Computed values

Compound & Symmetry & System & Functional & Remark & Result \\
\hline
In3As2Sb & I-4m2 & Sb-site Si (Si_Sb), 1/5 substitution & DFT (PBE) & doubtful & substitution energy 1.12 eV \\
BaSrCd2 & Fm-3m & - & PET-OMAD-S (machine-learned potential) & - & Debye temperature from elastic constants 164.9 K \\
HfMoCN(11-20) slab & P3m1 & d_slab = 7.4 Å & r2SCAN meta-GGA & - & specific surface energy 2.75 J m-2 \\
MoPb2 & P6422 & (0001) surface, 10.1 Å film & DFT (PBEsol) & - & nearest-neighbor distance averaged over all atoms 2.724 angstrom; film thickness t from the outermost nuclear positions 8.388 angstrom; min. internuclear distance 2.258 angstrom \\